With DFT-PBEsol, we obtain for the (100) surface plane of La₂Sc₂Bi₂P [No. 139] (12.1 Å film) a work function of 3.28 eV.

With DFT-r2SCAN, we obtain for the (100) surface of SrAu5Ga [I-4m2] (10.7 Å film) a work function of 4.62 eV.

Calculations on a slab model of the (100) surface of Sc₂Co₂Zn (about 10 Å thick (on the ordered crystal's own axes), with Fe for the outermost Co) with DFT-PBEsol yield a work function of 4.00 eV.

Calculations on a (110) film of CaPdBi (about 7 Å thick, with Y for the outermost Ca) with DFT-HSE06 yield a work function of 4.17 eV.

Calculations on the (110) surface plane of NbMnRuIr [No. 216] (8.7 Å film) with DFT-HSE06 yield a work function of 4.58 eV.

With DFT-PBEsol, we obtain for the (100) surface plane of Mo₂CoB₂ [No. 71] (11.0 Å film) a work function of 4.53 eV.

With DFT-r2SCAN, we obtain for the (101) surface plane of Au₅Zn₄Ge [No. 123] (12.5 Å film) a work function of 4.50 eV.

Calculations on the (11-20) surface plane of Ti₂NbAl₃ [No. 164] (4.5 Å film) with DFT-PBEsol yield a work function of 4.14 eV.

With HISS, we obtain for the (110) surface plane of Nb₂MoCo [No. 225] (4.4 Å film) (remark: doubtful) a work function of 4.46 eV.

With DFT-HSE06, we obtain for a slab model of the (001) surface of Ca₂PtAs₂ (about 10 Å thick (on the ordered crystal's own axes), with P for the outermost As) a work function of 4.22 eV.

With DFT-PBEsol, we obtain for the (110) surface plane of L21 VNi₂Ga (8.1 Å film) a work function of 4.65 eV.

Calculations on the (101) surface plane of Sc₄Zn [No. 139] (9.6 Å film) with rev-vdW-DF2 yield a work function of 3.17 eV.

Calculations on the (11-20) surface of Ti4AlGeN2 [P-6m2] (6.0 Å film) with DFT-r2SCAN yield a work function of 3.56 eV.

Calculations on the (110) surface plane of W₄Pt₅Cu [No. 123] (7.7 Å film) with DFT-PBEsol yield a work function of 4.95 eV.

With DFT-r2SCAN, we obtain for the (110) surface of CaNbRh2 [P4/mmm] (8.9 Å film) a work function of 3.58 eV.

Calculations on a (0001) film of MgFe6Ge4 (about 13 Å thick (on the ordered crystal's own axes), with Pb for the outermost Ge) with DFT-r2SCAN (remark: doubtful) yield a work function of 4.21 eV.

With HSEsol, we obtain for the (001) surface plane of BaNiSb [No. 198] (13.6 Å film) a work function of 3.24 eV.

Calculations on a Cu_Ge center in a sheet of Ge₂AlTaO₆ (1 in 6) with LDA+U yield a work function of 6.05 eV.

Calculations on a freestanding sheet of AuBi₂F₁₂ [No. 2] (1 layer) with r²SCAN+D3(BJ) yield a work function of 9.47 eV.

With DFT-PBEsol, we obtain for the (110) surface of LaNiBi [F-43m] (7.0 Å film) a work function of 3.45 eV.

With DFT-PBEsol, we obtain for the (010) surface of ZrTa5C6 [Cmmm] (20.1 Å film) a work function of 3.72 eV.

With DFT-r2SCAN, we obtain for the (10-10) surface of kotulskite (PdTe) [P63/mmc] (10.8 Å film) a work function of 4.90 eV.

Calculations on the (001) surface of Ni8Te [I4/mmm] (7.2 Å film) with DFT-PBEsol yield a work function of 4.88 eV.

With DFT-HSE06, we obtain for the (10-10) surface plane of YAuIn [No. 189] (19.8 Å film) a work function of 3.53 eV.

With r²SCAN+SOC, we obtain for the (100) surface plane of Ti₂Se [No. 12] (20.6 Å film) a work function of 4.13 eV.

Calculations on the (110) surface plane of YScAgCu [No. 99] (4.8 Å film) with DFT-HSE06 yield a work function of 3.37 eV.

With DFT-r2SCAN, we obtain for the (010) surface of YRhGa [Pnma] (4.3 Å film) a work function of 3.55 eV.

Calculations on the (110) surface of Ba2SrCa [P4mm] (16.9 Å film) with DFT-PBEsol yield a work function of 2.57 eV.

With HISS, we obtain for the (11-20) surface of Hf2Ti2C3N [R-3m] (7.9 Å film) a work function of 3.66 eV.

With PBEsol+SOC, we obtain for a slab model of the (100) surface of CeCu₂Si₂ (about 8 Å thick) a work function of 3.97 eV.

With SG4, we obtain for the (110) surface plane of Ni₄ZnAl₃ [No. 123] (8.1 Å film) a work function of 4.76 eV.

With DFT (LDA), we obtain for the (11-20) surface of MnCuGa [P63/mmc] (8.2 Å film) a work function of 4.93 eV.